First-principles data

Task: estimate the DFT (PBEsol) result for a neutral vacant Ni site (VNi) (site 1 of 2) in CoNi₂CuAl₄ (P4mm, #99) (32-atom cell).
Answer: mean outward shift of the defect site's first shell of neighbours -0.063 Å and largest shift of a host atom 0.090 Å

Task: estimate the vdW-DF3-opt2 result for Zr₄SiC₂ (Cmcm, #63).
Answer: density of states within about 0.4 eV of the Fermi level 0.501 states/eV per atom

Q: What does r2SCAN meta-GGA give for La₃Au₃Al₅Ga (Cm, #8)?
A: The calculated band gap is 0.00 eV.

Q: What does DFT (PBEsol) give for the (010) surface of Cu2InSe2S (Cc) (11.7 Å film)?
A: The surface energy is 0.52 J/m2.

Q: What does HSE06 hybrid DFT give for the (1 0 0) face of CoPtNi₂ (I-4m2, #119) (3.6 Å film)?
A: The density of states within about 0.2 eV of the Fermi level is 0.298 states/eV per atom, the spin polarisation near the Fermi level is -20.33 % and the largest spin moment on one atom is 2.346 μB.

Q: What does r2SCAN meta-GGA give for a neutral vacant Ta site (VTa) (13-fold site) in Ta₅Sb₄ (I4/m, #87) (27-atom cell)?
A: The mean outward shift of the defect site's first shell of neighbours is -0.017 Å and the largest shift of a host atom is 0.208 Å.

Task: estimate the DFT-LDA result for Al3PSb2 (P3m1).
Answer: calculated widest gap near the Fermi level 0.210 eV and calculated gap between filled and empty levels 0.210 eV

Q: What does DFT (PBEsol) give for the (11-20) face of ordered In₀.₄Al₀.₆P₀.₆Sb₀.₄ (R3m, #160) (8.3 Å film)?
A: The calculated smallest direct gap is 1.143 eV.

Q: What does DFT (PBEsol) give for AgCuIn₂Te₄ (I-42m, #121)?
A: The lowest optical phonon at the zone centre (negative if imaginary) is 36.70 cm⁻¹.

Q: What does r2SCAN meta-GGA give for the (1 1 0) face of AgBi₃O₄Br₂ (Amm2, #38) (3.9 Å film)?
A: The electron affinity is 3.67 eV.

Q: What does rev-vdW-DF2 give for SrCu₄Sn₂ (I4/mcm, #140)?
A: The density of states within about 0.4 eV of the Fermi level is 0.295 states/eV per atom.

Task: estimate the vdW-DF3-opt1 result for Pt2NiCu9 (P-3m1).
Answer: density of states within about 0.4 eV of the Fermi level 0.576 states/eV per atom

Task: estimate the HSE06 hybrid DFT result for the (0 1 0) face of YSc₅S₆ (C2/m, #12) (11.0 Å film).
Answer: work function 2.90 eV

Task: estimate the r2SCAN meta-GGA result for the (0 0 1) face of Zr₂ZnN (Cmcm, #63) (4.4 Å film).
Answer: calculated band gap 0.00 eV

Q: What does rMS-RPBEl give for the (11-20) face of hexagonal VSi₂ (5.3 Å film)?
A: The density of states within about 0.2 eV of the Fermi level is 0.666 states/eV per atom.

Q: What does SOGGA give for a Br dopant on a Te site (BrTe) (5-fold site) in Sc₄Te₄Se (C2/m, #12) (1 in 12) (remark: doubtful: it includes the strain energy of another functional's geometry)?
A: The substitution energy is -0.19 eV.